compound; case; functional; remark; result
S diffusion into the W(100) surface; S coverage 1.2 nm⁻², inward, lowest-energy surface site → lowest-energy site at 2.15–4.3 Å depth; BEEF-vdW + harmonic transition-state theory on rescaled rev-vdW-DF2 geometries and vibrations; "not checked against measurements; the saddle leads to a state with a displaced host atom"; "rate constant at 200 °C expressed as log₁₀(k/s⁻¹) -57.8; rate constant at 300 °C expressed as log₁₀(k/s⁻¹) -45.6; rate constant at 400 °C expressed as log₁₀(k/s⁻¹) -37.0"
O migration toward the interior of rhodium at its stepped (211) surface; 5.6 O/nm² (4/cell), weakest-bound adatom, surface → subsurface (≤ 2.15 Å deep), most stable site of each, rest on the surface; BEEF-vdW + harmonic transition-state theory on rescaled rev-vdW-DF2 geometries and vibrations; not checked against measurements; "rate constant at 200 °C expressed as log₁₀(k/s⁻¹) -11.8; rate constant at 300 °C expressed as log₁₀(k/s⁻¹) -7.5; rate constant at 400 °C expressed as log₁₀(k/s⁻¹) -4.5"
H diffusion into the Ru(10-11) surface; 1.5 hydrogen atoms nm⁻², surface to subsurface (depth ≤ 2.15 Å), most stable site in each region, no quantum tunneling; r²SCAN+rVV10 + harmonic transition-state theory on rescaled rev-vdW-DF2 geometries and vibrations; the same calculation in rev-vdW-DF2 missed its lab check; "rate constant at 200 °C expressed as log₁₀(k/s⁻¹) -5.0; rate constant at 300 °C expressed as log₁₀(k/s⁻¹) -1.9; rate constant at 400 °C expressed as log₁₀(k/s⁻¹) 0.3"
migration of the H atom from a deeper site toward the Al-terminated (110) surface of Al3Ti; 1.4 H/nm², most stable site at depth 2.15–5 Å → most stable subsurface site at depth ≤ 2.15 Å, no tunneling correction; r²SCAN+rVV10 + harmonic transition-state theory on rescaled rev-vdW-DF2 geometries and vibrations; not checked against measurements; "rate constant at 200 °C expressed as log₁₀(k/s⁻¹) 10.4; rate constant at 300 °C expressed as log₁₀(k/s⁻¹) 10.8; rate constant at 400 °C expressed as log₁₀(k/s⁻¹) 11.1"
amorphous As2Se3; reaction As-Se + NH3 → As-NH2 + H-Se of one molecule with one As-Se bond, at one 2.41 Å bond picked as typical, with the attacked As bonded to 3 Se, and the leaving Se to 2 As at an angle of 94° to the bond; transition-state theory on r²SCAN+rVV10; "not checked against measurements; a learned potential made the glass; other bonds change too; may be several orders of magnitude too high; includes the molecule's move from another atom, where it may react more easily; a higher saddle may lie on the way; no tunnelling or back reaction"; base-10 logarithm of the unimolecular rate constant in s⁻¹ for reaction of the pre-reactive complex at 25 °C -15.6
Hf2Si2O5N2 glass; reaction Hf-O + H2 → Hf-H + H-O of one molecule with one Hf-O bond, at one 1.96 Å bond picked for a low transition state, with the attacked Hf bonded to 4 O and 2 N, and the leaving O to 1 Si and 1 Hf at an angle of 131° to the bond; transition-state theory on r²SCAN+rVV10; "not checked against measurements; a learned potential made the glass; the search is unsure in glasses with a metal; the attacked bond doesn't fully break; no tunnelling or back reaction"; "base-10 logarithm of the unimolecular rate constant in s⁻¹ for reaction of the pre-reactive complex at 400 °C 7.5; decadic logarithm of the rate in s⁻¹, normalised per bond, with the dissolved molecules in equilibrium with 1 bar of gas at 400 °C -1.4; base-10 logarithm of the unimolecular rate constant in s⁻¹ for reaction of the pre-reactive complex at 900 °C 9.5; decadic logarithm of the rate in s⁻¹, normalised per bond, with the dissolved molecules in equilibrium with 1 bar of gas at 900 °C 1.9"